Relaxed structures from a DFT study of a CuInP2S6-type monolayer of CuInP2Se6; at -1% biaxial strain

They can include metastable forms, forms that only their symmetry keeps from distorting, and reference structures, such as a clean host or a free molecule. Many lattices were held, and may come from another functional.

A free-standing sheet (1 Cu, 1 In, 2 P and 6 Se atoms), relaxed in r2SCAN+rVV10:
10
Lattice="5.5005 -3.1757 0 5.5005 3.1757 0 0 0 18" pbc="T T F"
Se 5.351 -1.083 7.248
Se 1.882 -0.918 7.244
Se 3.761 2.005 7.245
P 5.499 -3.175 7.825
In 7.334 0 8.731
P 0.001 0 10.077
Cu 3.669 -0.002 10.296
Se 7.229 -1.981 10.761
Se 9.104 0.897 10.764
Se 5.673 1.082 10.763

A free-standing sheet (1 Cu, 1 In, 2 P and 6 Se atoms), relaxed in r2SCAN+rVV10:
10
Lattice="5.5005 -3.1757 0 5.5005 3.1757 0 0 0 18" pbc="T T F"
Se 5.402 -1.221 7.125
Se 7.227 2.053 7.218
Se 3.625 1.865 7.444
P 5.426 3.074 7.874
Cu 4.383 0 9
In 7.262 0 9
P 5.426 -3.074 10.126
Se 3.625 -1.865 10.556
Se 7.227 -2.053 10.782
Se 5.402 1.221 10.875

A free-standing sheet (1 Cu, 1 In, 2 P and 6 Se atoms), relaxed in r2SCAN+rVV10:
10
Lattice="5.5005 -3.1757 0 5.5005 3.1757 0 0 0 18" pbc="T T F"
Se 5.42 -1.063 7.297
Se 1.87 -0.987 7.297
Se 3.711 2.048 7.298
P 0 0 7.878
Cu 3.667 0 9
In 7.334 0 9
P 0 0 10.122
Se 3.711 -2.048 10.702
Se 1.87 0.987 10.703
Se 5.42 1.063 10.703

A free-standing sheet (1 Cu, 1 In, 2 P and 6 Se atoms), relaxed in r2SCAN+rVV10 while held at one point of the path of reversal:
10
Lattice="5.5005 -3.1757 0 5.5005 3.1757 0 0 0 18" pbc="T T F"
Se 5.402 -1.221 7.14
Se 7.226 2.052 7.233
Se 3.625 1.863 7.462
P 5.426 3.073 7.89
Cu 4.387 -0.001 9.015
In 7.263 -0.001 9.015
P 5.426 -3.073 10.143
Se 3.624 -1.863 10.569
Se 7.225 -2.051 10.8
Se 5.402 1.222 10.892

A free-standing sheet (1 Cu, 1 In, 2 P and 6 Se atoms), relaxed in r2SCAN+rVV10 while held at one point of the path of reversal:
10
Lattice="5.5005 -3.1757 0 5.5005 3.1757 0 0 0 18" pbc="T T F"
Se 5.419 -1.06 7.298
Se 1.867 -0.985 7.298
Se 3.708 2.051 7.297
P 10.998 0.001 7.878
Cu 3.69 -0.014 9.001
In 7.334 -0.001 9.001
P 5.498 -3.173 10.122
Se 3.707 -2.046 10.702
Se 1.867 0.987 10.704
Se 5.416 1.065 10.703

A free-standing sheet (1 Cu, 1 In, 2 P and 6 Se atoms), relaxed in r2SCAN:
10
Lattice="5.5276 -3.1914 0 5.5276 3.1914 0 0 0 18" pbc="T T F"
Se 5.45 -1.076 7.299
Se 1.87 -0.991 7.299
Se 3.735 2.067 7.299
P 0 0 7.878
Cu 3.685 0 9
In 7.37 0 9
P 0 0 10.122
Se 3.735 -2.067 10.701
Se 1.87 0.991 10.701
Se 5.45 1.076 10.701

A free-standing sheet (1 Cu, 1 In, 2 P and 6 Se atoms), relaxed in r2SCAN:
10
Lattice="5.5276 -3.1914 0 5.5276 3.1914 0 0 0 18" pbc="T T F"
Se 5.398 -1.1 7.242
Se 1.873 -0.934 7.239
Se 3.781 2.036 7.24
P 5.527 -3.191 7.826
In 7.37 0 8.732
P 0.001 0 10.081
Cu 3.686 -0.001 10.345
Se 7.259 -1.997 10.766
Se 9.155 0.901 10.768
Se 5.698 1.095 10.767

A free-standing sheet (1 Cu, 1 In, 2 P and 6 Se atoms), relaxed in r2SCAN:
10
Lattice="5.5276 -3.1914 0 5.5276 3.1914 0 0 0 18" pbc="T T F"
Se 5.431 -1.236 7.126
Se 7.245 2.058 7.214
Se 3.647 1.878 7.449
P 5.451 3.088 7.873
Cu 4.424 0 9
In 7.302 0 9
P 5.451 -3.088 10.127
Se 3.647 -1.878 10.551
Se 7.245 -2.058 10.786
Se 5.431 1.236 10.874

A free-standing sheet (1 Cu, 1 In, 2 P and 6 Se atoms), relaxed in r2SCAN:
10
Lattice="5.5276 -3.1914 0 5.5276 3.1914 0 0 0 18" pbc="T T F"
Se 5.486 -1.098 7.273
Se 1.89 -1.014 7.293
Se 3.757 2.049 7.319
P 0.02 -0.006 7.877
Cu 3.498 0 9
In 7.362 0 9
P 0.02 0.006 10.123
Se 3.757 -2.049 10.681
Se 1.89 1.014 10.707
Se 5.486 1.098 10.727

A free-standing sheet (1 Cu, 1 In, 2 P and 6 Se atoms), relaxed in r2SCAN while held at one point of the path of reversal:
10
Lattice="5.5276 -3.1914 0 5.5276 3.1914 0 0 0 18" pbc="T T F"
Se 5.431 -1.237 7.141
Se 7.245 2.058 7.229
Se 3.648 1.877 7.466
P 5.451 3.087 7.89
Cu 4.427 -0.002 9.015
In 7.303 -0.001 9.015
P 5.45 -3.087 10.143
Se 3.646 -1.877 10.565
Se 7.243 -2.057 10.803
Se 5.431 1.237 10.891

A free-standing sheet (1 Cu, 1 In, 2 P and 6 Se atoms), relaxed in r2SCAN while held at one point of the path of reversal:
10
Lattice="5.5276 -3.1914 0 5.5276 3.1914 0 0 0 18" pbc="T T F"
Se 5.45 -1.074 7.298
Se 1.866 -0.989 7.3
Se 3.732 2.068 7.299
P 11.052 0 7.878
Cu 3.715 -0.018 9.001
In 7.369 -0.001 9.001
P 5.524 -3.188 10.123
Se 3.729 -2.062 10.699
Se 1.865 0.992 10.703
Se 5.446 1.08 10.702

A free-standing sheet (1 Cu, 1 In, 2 P and 6 Se atoms), relaxed in PBEsol:
10
Lattice="5.4584 -3.1514 0 5.4584 3.1514 0 0 0 18" pbc="T T F"
Se 5.243 -1.046 7.258
Se 1.927 -0.869 7.253
Se 3.74 1.915 7.256
P 5.457 -3.151 7.818
In 7.277 0 8.693
P 0.001 0 10.071
Cu 3.641 -0.001 10.296
Se 7.185 -1.93 10.75
Se 8.998 0.883 10.753
Se 5.655 1.047 10.752

A free-standing sheet (1 Cu, 1 In, 2 P and 6 Se atoms), relaxed in PBEsol:
10
Lattice="5.4584 -3.1514 0 5.4584 3.1514 0 0 0 18" pbc="T T F"
Se 5.342 -1.205 7.11
Se 7.198 2.038 7.209
Se 3.577 1.785 7.468
P 5.376 3.036 7.872
Cu 4.39 0 9
In 7.209 0 9
P 5.376 -3.036 10.128
Se 3.577 -1.785 10.532
Se 7.198 -2.038 10.791
Se 5.342 1.205 10.89

A free-standing sheet (1 Cu, 1 In, 2 P and 6 Se atoms), relaxed in PBEsol:
10
Lattice="5.4584 -3.1514 0 5.4584 3.1514 0 0 0 18" pbc="T T F"
Se 1.899 -0.966 7.305
Se 5.345 -1.024 7.305
Se 3.673 1.99 7.305
P 0 0 7.876
Cu 3.639 0 9
In 7.278 0 9
P 0 0 10.124
Se 3.673 -1.99 10.695
Se 1.899 0.966 10.695
Se 5.345 1.024 10.695

A free-standing sheet (1 Cu, 1 In, 2 P and 6 Se atoms), relaxed in PBEsol while held at one point of the path of reversal:
10
Lattice="5.4584 -3.1514 0 5.4584 3.1514 0 0 0 18" pbc="T T F"
Se 5.341 -1.206 7.125
Se 7.197 2.039 7.225
Se 3.577 1.784 7.485
P 5.375 3.035 7.889
Cu 4.393 -0.001 9.016
In 7.21 0 9.016
P 5.375 -3.035 10.144
Se 3.577 -1.784 10.548
Se 7.197 -2.038 10.807
Se 5.341 1.206 10.907

A free-standing sheet (1 Cu, 1 In, 2 P and 6 Se atoms), relaxed in PBEsol while held at one point of the path of reversal:
10
Lattice="5.4584 -3.1514 0 5.4584 3.1514 0 0 0 18" pbc="T T F"
Se 1.897 -0.964 7.306
Se 5.345 -1.022 7.307
Se 3.671 1.992 7.304
P 5.457 -3.15 7.876
Cu 3.648 -0.006 9.001
In 7.278 0 9.001
P 5.457 -3.151 10.125
Se 3.671 -1.99 10.697
Se 1.898 0.964 10.696
Se 5.343 1.024 10.694

A free-standing sheet (1 Cu, 1 In, 2 P and 6 Se atoms), relaxed in LDA:
10
Lattice="5.4041 -3.1201 0 5.4041 3.1201 0 0 0 18" pbc="T T F"
Se 5.168 -1.021 7.273
Se 1.933 -0.848 7.269
Se 3.702 1.868 7.273
P 10.807 0 7.819
In 7.205 0 8.682
P 0.001 0 10.061
Cu 3.605 0 10.304
Se 7.12 -1.899 10.735
Se 8.895 0.874 10.737
Se 5.606 1.025 10.736

A free-standing sheet (1 Cu, 1 In, 2 P and 6 Se atoms), relaxed in LDA:
10
Lattice="5.4041 -3.1201 0 5.4041 3.1201 0 0 0 18" pbc="T T F"
Se 5.274 -1.188 7.114
Se 7.142 2.02 7.219
Se 3.532 1.741 7.486
P 5.319 3 7.877
Cu 4.368 0 9
In 7.137 0 9
P 5.319 -3 10.123
Se 3.532 -1.741 10.514
Se 7.142 -2.02 10.781
Se 5.274 1.188 10.886

A free-standing sheet (1 Cu, 1 In, 2 P and 6 Se atoms), relaxed in LDA:
10
Lattice="5.4041 -3.1201 0 5.4041 3.1201 0 0 0 18" pbc="T T F"
Se 1.897 -0.954 7.318
Se 5.282 -1 7.318
Se 3.629 1.954 7.318
P 0 0 7.88
Cu 3.603 0 9
In 7.205 0 9
P 0 0 10.12
Se 3.629 -1.954 10.682
Se 1.897 0.954 10.682
Se 5.282 1 10.682

A free-standing sheet (1 Cu, 1 In, 2 P and 6 Se atoms), relaxed in LDA while held at one point of the path of reversal:
10
Lattice="5.4041 -3.1201 0 5.4041 3.1201 0 0 0 18" pbc="T T F"
Se 1.896 -0.953 7.319
Se 5.282 -0.998 7.32
Se 3.628 1.956 7.318
P 5.403 -3.119 7.88
Cu 3.609 -0.004 9.001
In 7.206 0 9.002
P -0.001 0 10.121
Se 3.628 -1.955 10.684
Se 1.897 0.953 10.683
Se 5.28 0.999 10.682
